Calculations on tetragonal NbTiB2 [P4/mmm] (lattice parameters set to TiNbC2 values) with DFT-PBE yield a ΘD (elastic) of 747.8 K.
Calculations on rhombohedral Al4P2AsSb [R3m] with DFT-PBEsol yield a ΘD (elastic) of 398.4 K.
With GFN1-xTB (tight binding), we obtain for SnSi11 [P-4m2] a ΘD (elastic) of 466.4 K.
As measured, SiC (3C, F-43m) has a Debye temperature of 1200 K. Calculations on wurtzite SiC with DFT (LDA) yield a ΘD (elastic) of 1175 K.
With PBE+D3(BJ), we obtain for tetragonal Al3NAs2 [I-4m2] a ΘD (elastic) of 452.6 K.
Calculations on normal spinel SnMg2O4 with PET-OMat-S (machine-learned potential) yield a ΘD (elastic) of 603.7 K.
Calculations on SnC7 [Cm] with GFN1-xTB (tight binding) (remark: doubtful: it relaxed to a cell whose proportions differ from the given one's by over 8%) yield a ΘD (elastic) of 650.9 K.
Measurements on NaO3Cl (cubic, P213) find a Debye temperature of 319.7 K (298 K, from elastic constants, Hill average of room-temperature constants, resonance). With DFT-PBEsol, we obtain for NaO3Cl [P21/m] a ΘD (elastic) of 228.7 K.
With PET-OMat-S (machine-learned potential), we obtain for orthorhombic GaIn2P3 [Imm2] a ΘD (elastic) of 320.2 K.
With DFT (LDA), we obtain for rhombohedral AlBP2 [R3m] a ΘD (elastic) of 705.8 K.
Calculations on trigonal ZnHgCdS3 [P3m1] with DFT-PBE yield a ΘD (elastic) of 219.5 K.
Measurements on unstrained AuAl2 (Fm-3m) find a Debye temperature of 192 K (from 197Au recoil-free fraction, Mössbauer recoil-free fraction). With DFT-PBEsol, we obtain for purple plague (AuAl2) [Fm-3m] (on the lattice of AuGa2) a ΘD (elastic) of 289.9 K.
Calculations on orthorhombic ordered In0.8Al0.2P [Imm2] with PET-OMat-S (machine-learned potential) yield a ΘD (elastic) of 321.4 K.
With PET-OMat-S (machine-learned potential), we obtain for trigonal Zr2HfN3 [P-3m1] a ΘD (elastic) of 561.9 K.
With DFT-PBE, we obtain for trigonal Al2GaScN4 [P3m1] a ΘD (elastic) of 637.9 K.
With DFT-PBE, we obtain for monoclinic GaIn2N3 [Cm] a ΘD (elastic) of 430.4 K.
Calculations on rhombohedral ordered HgSe0.5Te0.5 [R3m] with DFT (LDA) (remark: doubtful) yield a ΘD (elastic) of 132.4 K.
Calculations on orthorhombic AlGa2InSb4 [Pmm2] with PET-OMAD-S (machine-learned potential) yield a ΘD (elastic) of 228.1 K.
Calculations on tetragonal MoTaC2 [P4/mmm] with DFT-PBEsol yield a ΘD (elastic) of 620.8 K.
Calculations on trigonal ordered Ga0.5Al0.5N [P3m1] with DFT-PBEsol yield a ΘD (elastic) of 728.9 K.
With DFT-PBEsol, we obtain for monoclinic SnSi2O6 [C2] a ΘD (elastic) of 340.6 K.
With PBE+D4, we obtain for orthorhombic InBaO2I [Cmcm] a ΘD (elastic) of 195.3 K.
Calculations on BAl5As6 [Pmm2] with GFN1-xTB (tight binding) yield a ΘD (elastic) of 342.2 K.
With DFT-r2SCAN, we obtain for cubic Pt3V [Pm-3m] a ΘD (elastic) of 349.1 K.